rev-vdW-DF2//r2SCAN+rVV10 gives MoCl5 adsorbed on chlorinated monoclinic HfO2(-111), with 2.3 terminal Cl and 6.9 bridging Cl per nm² (coverage 0.76 per nm², intact) (remark: not checked against measurements) an adsorption energy (negative if bound) of -0.48 eV. r2SCAN+rVV10//rev-vdW-DF2 predicts that AlCl3 adsorbate on the Al-terminated θ-CuAl2(001) surface carrying 2.2 acac nm⁻² (1.83 nm² cell, acac: acetylacetonate) (remark: the same calculation in rev-vdW-DF2 missed its lab check on clean surfaces; the surface itself rearranges; the layer rearranges into a lower form than its reference) has an adsorption energy E$_{ads}$ (negative = bound) of -1.76 eV. r2SCAN+rVV10 gives adsorbed WOCl$_4$ on bare Mo(110) (coverage 0.89 per nm², intact) (remark: this method missed its lab check; partly dissociated, with a bond stretched by over 18%; at best metastable, as a reacted form is lower in r2SCAN+rVV10) an adsorption energy (negative if bound) of -5.50 eV. r2SCAN+rVV10 predicts that Si(OEt)4 adsorbed on fluorinated rutile TiO2(110), with 5.2 terminal F and 5.2 bridging F per nm² (coverage 0.87 per nm², intact) (remark: not checked against measurements; depends on the slab's thickness; the surface is metastable, as it has a lower form; a bond of the surface opens) has an adsorption energy (negative if bound) of -1.70 eV. rev-vdW-DF2 gives MoO$_2$Cl$_2$ adsorbed on the N(CH$_3$)$_2$-precovered Si-terminated Mo$_3$Si(110) surface (3.7 N(CH$_3$)$_2$/nm²) (1.35 nm² cell) (remark: this method missed its lab check on clean surfaces; the layer rearranges into a higher form than its reference, and a lower one may exist; the search may have missed a lower arrangement of the layer) an adsorption energy E$_{ads}$ (negative = bound) of -2.53 eV. rev-vdW-DF2 gives the SiHCl$_3$ adsorbate on Rh(100) (remark: this method missed its lab check; some starts fell apart, so it may be short-lived) an adsorption energy E$_{ads}$ (negative = bound) of -0.62 eV and a reaction energy to form it from the gases HCl, SiH$_4$ and H$_2$ of -3.04 eV. optB88-vdW//rev-vdW-DF2 predicts that HI on (110)-oriented tetragonal MoSi$_2$ with a mixed Mo/Si terminating layer (remark: the same calculation in rev-vdW-DF2 missed its lab check) has an adsorption energy E$_{ads}$ (negative = bound) of -0.81 eV. r2SCAN+rVV10//rev-vdW-DF2 gives CH$_3$/Ir(111) with 1.9 acac nm⁻² preadsorbed (1.61 nm² cell, acac: acetylacetonate) (remark: the same calculation in rev-vdW-DF2 missed its lab check on clean surfaces) an adsorption energy E$_{ads}$ (negative = bound) of -2.14 eV. RPBE//rev-vdW-DF2 gives CH3 adsorbed on Al/Ir-terminated IrAl(110) precovered with 9.8 F per nm² (1.02 nm² cell) (remark: the same calculation in rev-vdW-DF2 missed its lab check on clean surfaces; the surface itself rearranges; the layer rearranges into a higher form than its reference, and a lower one may exist; an adsorbed state may be short-lived; the layer has a lower arrangement that the search missed; the search may have missed a lower arrangement of the layer; may include a further rebuilding of the surface) an adsorption energy E$_{ads}$ (negative = bound) of -1.48 eV and a change in adsorption energy relative to the clean surface (positive = weaker binding) of 0.10 eV. RPBE-D3//r2SCAN+rVV10 predicts that Pt(MeCp)Me3 adsorbed on bare Si(100), with buckled dimers (p(2×2)) (coverage 0.85 per nm², intact) (remark: the same calculation in r2SCAN+rVV10 missed its lab check; partly dissociated, with a bond stretched by over 18%; at best metastable, as a reacted form is lower in r2SCAN+rVV10) has an adsorption energy (negative if bound) of -2.65 eV. RPBE//rev-vdW-DF2 gives CH$_2$CHNCH$_2$/NiAl(100) (Al-terminated) (remark: the same calculation in rev-vdW-DF2 missed its lab check) an adsorption energy E$_{ads}$ (negative = bound) of -2.40 eV and a reaction energy to form it from the gases CH$_4$, NH$_3$ and H$_2$ of 2.92 eV. r2SCAN+rVV10//rev-vdW-DF2 predicts that the F adatom on C-precovered, Al-terminated Al$_3$Ta(110) (8.6 C/nm²) (1.4 nm² cell) (remark: the same calculation in rev-vdW-DF2 missed its lab check on clean surfaces; the surface itself rearranges; the layer rearranges into a lower form than its reference; an adsorbed state may be short-lived; the layer has a lower arrangement that the search missed; may include a further rebuilding of the surface) has an adsorption energy E$_{ads}$ (negative = bound) of -6.67 eV. RPBE-D3//r2SCAN+rVV10 predicts that C2H6 adsorbed on GaN(0001), with NH2 on three in four of the top Ga atoms and NH3 on the rest (coverage 0.95 per nm², intact) (remark: not checked against measurements; the slab has an unscreened polarization field) has an adsorption energy (negative if bound) of -0.22 eV. rev-vdW-DF2 predicts that Co(acac)2 adsorbed on Si-terminated CoSi2(111) precovered with 4.7 I per nm² (1.49 nm² cell, acac: acetylacetonate) (remark: this method missed its lab check on clean surfaces) has an adsorption energy E$_{ads}$ (negative = bound) of -0.87 eV. r2SCAN+rVV10//rev-vdW-DF2 gives the cyclic adsorbate CH(SiH$_3$)CHCHCHCH on the Si termination of HfSi(210) (lattice constants a > c > b) (remark: the same calculation in rev-vdW-DF2 missed its lab check) an adsorption energy E$_{ads}$ (negative = bound) of -2.07 eV and a reaction energy to form it from the gases SiH$_4$, CH$_4$ and H$_2$ of 4.69 eV. r2SCAN+rVV10 predicts that Hf(NMe2)4 adsorbed on hydroxylated monoclinic ZrO2(001), with 7.5 bridging OH per nm² (coverage 0.93 per nm², intact) (remark: not checked against measurements; at best metastable, as a reacted form is lower in r2SCAN+rVV10) has an adsorption energy (negative if bound) of -2.28 eV. r2SCAN+rVV10//rev-vdW-DF2 predicts that SiCl$_4$ adsorbed on the CO-precovered Si-terminated NiSi$_2$(111) surface (7.8 CO/nm²) (1.15 nm² cell) (remark: the same calculation in rev-vdW-DF2 missed its lab check on clean surfaces; an adsorbed state may be short-lived; the layer has a lower arrangement that the search missed; the layer is metastable) has an adsorption energy E$_{ads}$ (negative = bound) of -0.53 eV and a change in adsorption energy relative to the clean surface (positive = weaker binding) of -0.11 eV. optB88-vdW//rev-vdW-DF2 predicts that SiH$_3$Cl adsorbed on the CH$_3$-precovered Si-terminated TaSi$_2$(10-12) surface (7.9 CH$_3$/nm²) (1.53 nm² cell) (remark: the same calculation in rev-vdW-DF2 missed its lab check on clean surfaces; the surface itself rearranges; an adsorbed state may be short-lived; it may split as it lands; the layer has a lower arrangement that the search missed) has an adsorption energy E$_{ads}$ (negative = bound) of -0.24 eV and a change in adsorption energy relative to the clean surface (positive = weaker binding) of 0.57 eV. rev-vdW-DF2 predicts that O$_3$(ads) on Ru(0001) at a preadsorbed dmpd coverage of 1.3 nm⁻² (1.59 nm² cell, dmpd: 2,4-dimethylpentadienyl) (remark: this method missed its lab check on clean surfaces; includes a transfer of charge that depends on the cell, and is probably overstated; an adsorbed state may be short-lived; only a state on top of the layer, and a chemisorbed one may have been missed; it may split as it lands) has an adsorption energy E$_{ads}$ (negative = bound) of -0.91 eV. optB88-vdW//rev-vdW-DF2 predicts that SiHCl3 adsorbed on Ni/Si-terminated NiSi(010) (axes b < a < c) (remark: the same calculation in rev-vdW-DF2 missed its lab check; some starts fell apart, so it may be short-lived) has an adsorption energy E$_{ads}$ (negative = bound) of -0.98 eV and a reaction energy to form it from the gases HCl, SiH$_4$ and H$_2$ of -3.48 eV. RPBE//rev-vdW-DF2 predicts that Nb(CH$_3$)$_3$Cl$_2$ adsorbed on the N(CH$_3$)$_2$-precovered Si-terminated NbSi$_2$(10-12) surface (3.3 N(CH$_3$)$_2$/nm²) (1.53 nm² cell) (remark: the same calculation in rev-vdW-DF2 missed its lab check on clean surfaces; the layer rearranges into a higher form than its reference, and a lower one may exist; the search may have missed a lower arrangement of the layer) has an adsorption energy E$_{ads}$ (negative = bound) of 2.01 eV and a change in adsorption energy relative to the clean surface (positive = weaker binding) of 1.59 eV. RPBE//rev-vdW-DF2 predicts that AlH3(N(CH3)3) adsorbed on Al-terminated RuAl(100) precovered with 3.1 (Cp) per nm² (1.61 nm² cell) (remark: the same calculation in rev-vdW-DF2 missed its lab check on clean surfaces) has an adsorption energy E$_{ads}$ (negative = bound) of 0.22 eV. rev-vdW-DF2//r2SCAN+rVV10 gives NO on alpha-cristobalite SiO$_2$(101) bearing 4.9 surface F per nm² (coverage 0.61 per nm², intact) (remark: not checked against measurements) an adsorption energy (negative if bound) of -0.14 eV. r2SCAN+rVV10//rev-vdW-DF2 gives SiH2Cl2 adsorbed on Co/Si-terminated CoSi(100) precovered with 1.9 (EtCp) per nm² (1.56 nm² cell) (remark: the same calculation in rev-vdW-DF2 missed its lab check on clean surfaces; it may split as it lands; the slab's lower magnetic state isn't used) an adsorption energy E$_{ads}$ (negative = bound) of -1.97 eV. RPBE-D3//r2SCAN+rVV10 gives acetylacetone (enol) adsorbed on amorphous Ta2O5 with 4.7 OH per nm² (coverage 0.79 per nm², intact) (remark: not checked against measurements; one small patch, and a learned potential made the glass; the surface is metastable, as it has a lower form) an adsorption energy (negative if bound) of -1.25 eV. ωB97M-V//r2SCAN+rVV10 predicts that octafluorocyclobutane adsorbed on Ge(100)-(2×1), with one OH and one H on each dimer, and every OH on the same side of the row (coverage 0.78 per nm², intact) (remark: not checked against measurements) has an adsorption energy (negative if bound) of -0.44 eV. rev-vdW-DF2//r2SCAN+rVV10 predicts that CO adsorbed on the bare a-Al$_2$O$_3$ surface (a = amorphous) (coverage 0.90 per nm², intact) (remark: not checked against measurements; one small patch, and a learned potential made the glass) has an adsorption energy (negative if bound) of -0.60 eV. rev-vdW-DF2 predicts that adsorbed NH$_2$ on bare Ag(111) (coverage 0.87 per nm², intact) (remark: the same calculation in r2SCAN+rVV10 missed its lab check) has an adsorption energy (negative if bound) of -1.94 eV. RPBE-D3//r2SCAN+rVV10 predicts that Ru(EtCp)2 adsorbed on bare Si0.5Ge0.5(100), with buckled dimers (p(2×2)) (coverage 0.82 per nm², intact) (remark: the same calculation in r2SCAN+rVV10 missed its lab check; partly dissociated, with a bond stretched by over 18%; one random arrangement of the alloy) has an adsorption energy (negative if bound) of -1.26 eV. r2SCAN+rVV10 predicts that CoCp(CO)2 adsorbed on hydroxylated bixbyite In2O3(111), with 3.4 bridging OH per nm² (coverage 0.56 per nm², intact) (remark: not checked against measurements; a bond of the surface opens) has an adsorption energy (negative if bound) of -1.09 eV. optB88-vdW//rev-vdW-DF2 predicts that the Zn(C$_2$H$_5$)F adsorbate on Pt(111) (remark: the same calculation in rev-vdW-DF2 missed its lab check) has an adsorption energy E$_{ads}$ (negative = bound) of -1.23 eV and a reaction energy to form it from solid zinc and gaseous CH$_4$, HF and H$_2$ of 0.46 eV. rev-vdW-DF2 predicts that SiH(NMe2)3 adsorbed on bare Al(111) (coverage 0.91 per nm², intact) (remark: the same calculation in r2SCAN+rVV10 missed its lab check) has an adsorption energy (negative if bound) of -0.71 eV.